## CaCuGa2Al [I-4m2, #119]
r²SCAN results
absorption cross section per unit volume of a small sphere in water from 400 to 700 nm: 15 μm²/μm³
absorption cross section per unit volume of a small sphere in water from 700 to 1350 nm: 8.4 μm²/μm³

## Ge(TeO3)2 [P21/c, #14]
r²SCAN results
bulk modulus B: 39 GPa